Calculated properties

Calculations on thermal ALD of Ir on Ir(100) from Ir(CH2CHCH2)3, then CH3OH (doses: 10 Pa for 2 s then 100 Pa for 10 s, with 5 s purges) with a mean-field microkinetic model on r2SCAN+rVV10//rev-vdW-DF2 (worse than guessing on published processes) (remark: this model missed its lab check; the model has no sink for the precursor's carbon, so any that stays limits growth; no growth of Ir, with solid C favoured; that may be false, as this functional puts deposition too far uphill) yield a net Ir gain per ALD cycle at a substrate temperature of 100 °C of 0.00 atoms/nm², a net Ir gain per ALD cycle at a substrate temperature of 200 °C of 0.00 atoms/nm², a net Ir gain per ALD cycle at a substrate temperature of 300 °C of 0.00 atoms/nm² and a net Ir gain per ALD cycle at a substrate temperature of 400 °C of 0.0087 atoms/nm².